Ba7Bi4O in C2/m by r2SCAN+rVV10 => density of states effective mass for electrons 2.2 m₀, Nc at 300 K 8e+19 cm⁻³, energy of the next conduction band above the lowest one 0.20 eV, hole mass 2.0 m₀, mdh* 3.6 m₀, effective valence band density of states (300 K) 1.7e+20 cm⁻³
Mn₂SnV₃(PO₄)₆ in P1, no. 1 by r2SCAN+U => density of states effective mass for electrons 19 m₀, Nc at 300 K 2.1e+21 cm⁻³, spacing of the two lowest conduction bands in the spin channel of the CBM 0.00 eV, mdh* 15 m₀, effective valence band density of states (300 K) 1.4e+21 cm⁻³, energy offset ΔE to the next same-spin valence band 0.03 eV
Ca₂GaF₇ (calcium gallium fluoride) in Pnma, no. 62 by r2SCAN meta-GGA => density of states effective mass for electrons 0.59 m₀, Nc at 300 K 1.1e+19 cm⁻³, energy of the next conduction band above the lowest one 1.20 eV, hole mass 15 m₀, mdh* 14 m₀, effective valence band density of states (300 K) 1.3e+21 cm⁻³
hexagonal Ga2S3 in P61 by r2SCAN meta-GGA => density of states effective mass for electrons 0.30 m₀, Nc at 300 K 4.1e+18 cm⁻³, energy of the next conduction band above the lowest one 0.43 eV, hole mass 1.6 m₀, mdh* 2.8 m₀, effective valence band density of states (300 K) 1.2e+20 cm⁻³
Rb3Dy2BiTe6 in C2/m by r2SCAN+rVV10 => density of states effective mass for electrons 1.6 m₀, Nc at 300 K 4.9e+19 cm⁻³, energy of the next conduction band above the lowest one 0.13 eV, hole mass 1.8 m₀, mdh* 4.0 m₀, effective valence band density of states (300 K) 2e+20 cm⁻³
Ba₂CoRuO₆ (barium cobalt ruthenium oxide) in Cm, no. 8 by r2SCAN+U => density of states effective mass for electrons 2.0 m₀, Nc at 300 K 7.1e+19 cm⁻³, spacing of the two lowest conduction bands in the spin channel of the CBM 0.32 eV, energy of the opposite-spin conduction band minimum above the CBM 0.17 eV, hole mass 8.3 m₀, mdh* 7.9 m₀
Ca5P3H in P63/mcm by r2SCAN meta-GGA => density of states effective mass for electrons 2.9 m₀, Nc at 300 K 1.2e+20 cm⁻³, energy of the next conduction band above the lowest one 0.00 eV, hole mass 0.28 m₀, mdh* 0.29 m₀, effective valence band density of states (300 K) 3.9e+18 cm⁻³
Fr₃Rb(TeO₃)₂ in P3̄m1, no. 164 by r2SCAN+rVV10 => density of states effective mass for electrons 2.6 m₀, Nc at 300 K 1.1e+20 cm⁻³, energy of the next conduction band above the lowest one 0.69 eV, hole mass 3.6 m₀, mdh* 9.5 m₀, effective valence band density of states (300 K) 7.4e+20 cm⁻³